DFT results

CoCsO2 (C2/c) by r2SCAN+U -> E_f -1.35 eV atom⁻¹